DFT results

Compound, System, Method, Remark, Result
"amorphous multicomponent oxide with In, Ga and Zn cations in a mole ratio of 2:1:1", "In atom (bonded to 5 O; 3.45 Å from the defect) at an O vacancy with one H 2.9 Å away (charge -1; as H on metal; the missing O was bonded to 2 In, 1 Ga and 1 Zn; the metals nearest to the vacant site are Ga at 1.6 Å, In at 1.9 Å, Zn at 2.3 Å, In at 2.3 Å and Zn at 3.0 Å)", LAK on r²SCAN geometries, "such values missed their lab check, which had only other elements; a learned potential made the glass; it may ionize in a larger cell; metals trap two of the electrons, and in HSE06 such forms are almost never as stable as charge +1", ¹¹⁵In C_Q 247 MHz
"amorphous multicomponent oxide with In, Ga and Zn cations in a mole ratio of 3:1:2", "In atom (bonded to 5 O; to 6 O without the defect; 2.26 Å from the defect) at an O vacancy (charge 0; the missing O was bonded to 3 In and 1 Ga; nearest metals In at 1.9 Å, In at 2.1 Å, In at 2.3 Å, Ga at 2.9 Å and Zn at 3.3 Å)", HSE06 on r²SCAN geometries, "such values missed their lab check, which had only other elements; a learned potential made the glass", ¹¹⁵In C_Q -181 MHz
"amorphous multicomponent oxide with In, Ga and Zn cations in a mole ratio of 4:1:1", "In atom (bonded to 5 O at 2.04 to 2.19 Å), melt-quench model no. 7, without defects", r²SCAN with semicore states, "such values missed their lab check, which had only other elements; a learned potential made the glass", ¹¹⁵In C_Q 176 MHz
amorphous In-Ga oxide (In:Ga = 2:1), "In atom (bonded to 5 O; 2.29 Å from the defect) at an O vacancy (charge +2; the missing O was bonded to 4 In; nearest metals In at 2.2 Å, In at 2.3 Å, In at 2.3 Å, In at 2.5 Å and In at 3.6 Å)", r²SCAN, "such values missed their lab check, which had only other elements; a learned potential made the glass", ¹¹⁵In C_Q 107 MHz; electric-field-gradient (EFG) asymmetry η 0.71
amorphous In-Zn oxide (In:Zn = 1:1), "In atom (bonded to 5 O; 3.87 Å from the defect) at an O vacancy with one H 2.3 Å away (charge -1; as H on metal; the missing O was bonded to 1 In and 3 Zn; the metals nearest to the vacant site are In at 1.5 Å, Zn at 1.7 Å, Zn at 1.9 Å, Zn at 2.4 Å and Zn at 3.4 Å)", HSE06 on r²SCAN geometries, "such values missed their lab check, which had only other elements; a learned potential made the glass; it may ionize in a larger cell; metals trap two of the electrons, and in HSE06 such forms are almost never as stable as charge +1", ¹¹⁵In C_Q 259 MHz
"amorphous multicomponent oxide with In, Ga and Zn cations in a mole ratio of 2:3:1", "In atom (bonded to 6 O at 2.09 to 2.61 Å), melt-quench model no. 7, without defects", r²SCAN with semicore states, "such values missed their lab check, which had only other elements; a learned potential made the glass", ¹¹⁵In C_Q 196 MHz
"amorphous multicomponent oxide with In, Ga and Zn cations in a mole ratio of 3:2:1", "In atom (bonded to 6 O; 3.75 Å from the defect) at interstitial H (charge -1; as H on metal; nearest metals In at 1.8 Å, In at 2.2 Å, Ga at 3.0 Å, Zn at 3.6 Å and In at 3.7 Å)", HSE06 on r²SCAN geometries, "such values missed their lab check, which had only other elements; a learned potential made the glass; usually not the lowest form at this charge; includes a lasting rearrangement of the glass", ¹¹⁵In C_Q 308 MHz
amorphous In-Ga-Zn oxide (In:Ga:Zn = 1:1:4), "In atom (neighbours O at 2.03, 2.15, 2.19 and 2.25 Å; H at 1.78 Å; nearest metal Zn at 3.00 Å; 1.78 Å from the defect) at an O vacancy holding two H (charge 0; as two H on metals; the missing O was bonded to 1 In, 1 Ga and 2 Zn; nearest metals Ga at 1.8 Å, Zn at 2.1 Å, In at 2.4 Å, Zn at 2.6 Å and Ga at 3.3 Å)", LAK on r²SCAN geometries, "such values missed their lab check, which had only other elements; a learned potential made the glass", ¹¹⁵In C_Q -411 MHz; electric-field-gradient (EFG) asymmetry η 0.80
"amorphous multicomponent oxide with In, Ga and Zn cations in a mole ratio of 10:1:1", "In atom (bonded to 5 O; 3.87 Å from the defect) at an O vacancy (charge +2; the missing O was bonded to 2 In and 1 Zn; nearest metals In at 2.4 Å, Zn at 2.5 Å, In at 2.6 Å, In at 3.3 Å and In at 3.6 Å)", HSE06 on r²SCAN geometries, "such values missed their lab check, which had only other elements; a learned potential made the glass; the structure isn't a minimum in HSE06; includes a lasting rearrangement of the glass", ¹¹⁵In C_Q 291 MHz
amorphous form of InGaZnO₄, "In atom (bonded to 5 O; to 6 O without the defect; 2.47 Å from the defect) at an O vacancy holding one H (charge -1; as H on metal; the missing O was bonded to 1 In, 2 Ga and 1 Zn; nearest metals Zn at 1.9 Å, Ga at 1.9 Å, In at 2.5 Å, Ga at 2.9 Å and Ga at 3.1 Å)", HSE06 on r²SCAN geometries, "such values missed their lab check, which had only other elements; a learned potential made the glass; it may ionize in a larger cell; metals trap two of the electrons, and in HSE06 such forms are almost never as stable as charge +1; includes a lasting rearrangement of the glass", ¹¹⁵In C_Q 408 MHz
a-In-Ga-O (cation ratio In:Ga = 1:5), "In atom (bonded to 5 O and 1 H; to 6 O without the defect; 2.07 Å from the defect) at an O vacancy holding one H (charge +1; as H on metal; the missing O was bonded to 1 In and 2 Ga; nearest metals Ga at 1.6 Å, In at 2.3 Å, Ga at 2.7 Å, Ga at 2.9 Å and Ga at 3.2 Å)", HSE06 on r²SCAN geometries, "such values missed their lab check, which had only other elements; a learned potential made the glass; includes a lasting rearrangement of the glass", ¹¹⁵In C_Q 86 MHz
"amorphous multicomponent oxide with In, Ga and Zn cations in a mole ratio of 2:1:3", "In atom (bonded to 6 O; 3.04 Å from the defect) at interstitial H (charge -1; as a hydroxyl; nearest metals Ga at 2.3 Å, In at 2.7 Å, Zn at 2.7 Å, In at 2.9 Å and In at 3.0 Å)", LAK on r²SCAN geometries, "such values missed their lab check, which had only other elements; a learned potential made the glass; the structure isn't a minimum in HSE06; it may ionize in a larger cell; metals trap two of the electrons, and in HSE06 such forms are almost never as stable as charge +1", ¹¹⁵In C_Q -151 MHz
amorphous In-Ga-Zn oxide (In:Ga:Zn = 5:1:3), "In atom (bonded to 6 O; 3.69 Å from the defect) at an O vacancy (charge +2; the missing O was bonded to 3 In and 1 Zn; nearest metals Zn at 2.2 Å, In at 2.4 Å, In at 2.5 Å, In at 2.6 Å and In at 3.0 Å)", LAK on r²SCAN geometries, "such values missed their lab check, which had only other elements; a learned potential made the glass", ¹¹⁵In C_Q -136 MHz
a-In-Zn-O (cation ratio In:Zn = 1:3), "In atom (bonded to 5 O; 2.96 Å from the defect) at interstitial H (charge +1; as a hydroxyl; nearest metals Zn at 2.4 Å, Zn at 2.4 Å, Zn at 2.5 Å, Zn at 2.5 Å and In at 3.0 Å)", HSE06 on r²SCAN geometries, "such values missed their lab check, which had only other elements; a learned potential made the glass; includes a lasting rearrangement of the glass", ¹¹⁵In C_Q -292 MHz
a-In-Ga-O (cation ratio In:Ga = 1:2), "In atom (bonded to 6 O at 2.11 to 2.41 Å), melt-quench model no. 7, without defects", r²SCAN with semicore states, "such values missed their lab check, which had only other elements; a learned potential made the glass; the sign means little, as η is near 1", ¹¹⁵In C_Q -153 MHz
amorphous In-Ga oxide (In:Ga = 3:1), "In atom (bonded to 6 O at 2.10 to 2.44 Å), defect-free, quenched sample 8", r²SCAN with semicore states, "such values missed their lab check, which had only other elements; a learned potential made the glass", ¹¹⁵In C_Q 306 MHz